First-principles data

## Ni2In-type Rb2S [P63/mmc]
r2SCAN+rVV10 results
nearest-neighbour bond length d(Rb–S): 3.18 Å
distance between nearest rubidium atoms: 3.62 Å

## Sr2Pt3Zn6 [P-62m]
r²SCAN results
nearest-neighbour bond length d(Pt–Zn): 2.53 Å
distance between nearest zinc atoms: 2.53 Å
nearest-neighbour bond length d(Sr–Pt): 3.21 Å

## Ba2AsSe5 [Cm]
r2SCAN+rVV10 results
distance between nearest selenium atoms: 2.36 Å
nearest-neighbour bond length d(As–Se): 2.37 Å
nearest-neighbour bond length d(Ba–Se): 3.30 Å

## Rb2NdErTe4 [P2/m]
r2SCAN+rVV10 results
nearest-neighbour bond length d(Er–Te): 3.08 Å
nearest-neighbour bond length d(Nd–Te): 3.17 Å
nearest-neighbour bond length d(Rb–Te): 3.58 Å

## ordered TiVGe0.5Si0.5 [P4mm]
r²SCAN results
distance between nearest vanadium atoms: 2.51 Å
nearest-neighbour bond length d(V–Si): 2.53 Å
nearest-neighbour bond length d(V–Ge): 2.58 Å
nearest-neighbour bond length d(Ti–Si): 2.60 Å

## Sr2Rh3As4 [P4mm]
r²SCAN results
nearest-neighbour bond length d(Rh–As): 2.45 Å
nearest-neighbour bond length d(Sr–As): 3.17 Å

## Zr2NbMoC4 [R3m]
r²SCAN results
nearest-neighbour bond length d(Mo–C): 2.21 Å
nearest-neighbour bond length d(Nb–C): 2.24 Å
nearest-neighbour bond length d(Zr–C): 2.32 Å

## Cu4Au3Zn4 [Immm]
r²SCAN results
distance between nearest copper atoms: 2.41 Å
nearest-neighbour bond length d(Cu–Zn): 2.44 Å
distance between nearest gold atoms: 2.75 Å